First-principles data

Compound, Space group, Case, Theory, Remark, Aluminum-27 nuclear quadrupole coupling eQV_zz/h [MHz], ∫(ρ↑ − ρ↓) dV over the atom's Voronoi cell [electrons]
alpha-Al2O3, R-3c, "interstitial Ag, charge +2, spin 1/2, about Ci symmetry, nucleus: Al with 6 O at 1.80 to 2.10 Å, 2.87 Å from the atom with the most spin, mean of 2 alike", r²SCAN on HSE06 geometries, -, -2.50, -0.003
wurtzite AlN, P63mc, "Ge on Al's site next to S on N's site, charge +1, spin 1/2, about Cs symmetry, nucleus: Al with 4 N at 1.89 to 1.90 Å, 3.33 Å from the atom with the most spin", DD-PBE0 on HSE06 geometries, this charge is never the stable one, 1.33, 0.014